formula	space group	case	method	remark	result
TaMo3	P4/mmm	neutral Mo vacancy (site 3 of 4), 32-atom cell	BEEF-vdW	-	density of electronic states g(E) within roughly 0.4 eV on either side of the Fermi level 0.706 states/eV per atom
AgPd3Se6	R3, No. 146	neutral Se_Pd (site 2 of 3), 40 atoms/cell	LDA	-	density of electronic states g(E) within roughly 0.4 eV on either side of the Fermi level 0.495 states/eV per atom
In3Pd2PtY3	P31m, No. 157	-	HSE06	-	density of electronic states g(E) within roughly 0.4 eV on either side of the Fermi level 0.547 states/eV per atom
CaCu3O4	Cmmm, No. 65	-	PBEsol	-	density of electronic states g(E) within roughly 0.4 eV on either side of the Fermi level 0.349 states/eV per atom; spin polarisation in the vicinity of the Fermi level 3.27 %; maximum local spin moment 0.143 Bohr magnetons
MoNbSi	P31m, No. 157	Ga_Si (9-fold site), 1 out of 9	BEEF-vdW	-	density of electronic states g(E) within roughly 0.4 eV on either side of the Fermi level 0.499 states/eV per atom
CoHfMoTi	F-43m, No. 216	neutral Mo_Hf, 32 atoms/cell	v2-sregTM	doubtful	density of electronic states g(E) within roughly 0.4 eV on either side of the Fermi level 0.747 states/eV per atom
Ru9Zn7Sb8	Fm-3m	Mg substituting for Zn (8-fold site), 1 in 7	HSE06	-	density of electronic states g(E) within roughly 0.4 eV on either side of the Fermi level 0.538 states/eV per atom
In2MgZr9	P4/mmm, No. 123	neutral N_i, 24 atoms/cell	AM05	-	density of electronic states g(E) within roughly 0.4 eV on either side of the Fermi level 0.955 states/eV per atom